[DFT (PBE)] Hf3TiAl2C2 in P3m1 (remark: doubtful: it includes the strain energy of another functional's geometry): energy of formation = -0.72 eV/atom
[DFT (PBE)] GeSiO4 in Cmmm, on the lattice of SnSiO4 (remark: without LO-TO splitting): top optical phonon = 691 cm-1
[DFT-LDA] TaNbBi2 in Imm2: volume = 22.0 Å³/atom
[WC+SOC] YTeI, sheet: calculated band gap = 1.62 eV
[DFT (PBEsol)] CuPt-type InGaAs2, +3% biaxial strain in the (0001) plane: energy relative to the unstrained cell = 16.61 meV/atom, mean in-plane stress, positive in tension = 3.404 GPa
[revPBE] BaSrRu2O6 in Imm2: volume = 13.2 Å³/atom
[DFT (r2SCAN)] SrRu2As2 in I4/mmm, -3% uniaxial strain along [100] (remark: without LO-TO splitting): top optical phonon = 290 cm-1
[hybrid DFT (HSE06)] PbSnO2, nanosheet, +1% uniaxial strain in its plane, at right angles to a shortest lattice vector: ionization energy = 5.17 eV
[PBE+D3] Cu2GaAlO4 in P2/m, at 5 GPa: mean electron mass = 0.54 m_e
[hybrid DFT (HSE06)] SnSi4Ge11 in Pm, +2% biaxial strain in the (010) plane: calculated smallest direct gap = 0.484 eV
[DFT (PBE)] Nb3Cr2FeB in Fd-3m: energy of formation = -0.07 eV/atom
[DFT (PBEsol)] Ga4AlP4As in Imm2, +1.6% biaxial strain in the (001) plane, other dimensions held: hole mass (harmonic mean over directions) = 0.197 m_e, energy relative to the unstrained cell = 5.606 meV/atom, mean in-plane stress, positive in tension = 2.785 GPa
[DFT-LDA] perovskite YGaO3 in Pnma (remark: doubtful: it includes the strain energy of another functional's geometry): energy of formation = -3.10 eV/atom
[TPSS] SnSi3C2Ge2 in Cmm2, at 5 GPa: density of states within about 0.2 eV of the Fermi level = 0.197 states/eV per atom
[r2SCAN+D3(BJ)] TaSnS4 in P2/m: energy of formation = -0.86 eV/atom
[DFT (r2SCAN)] Cs2V6O13 in C2/m: largest spin moment on one atom = 1.030 μB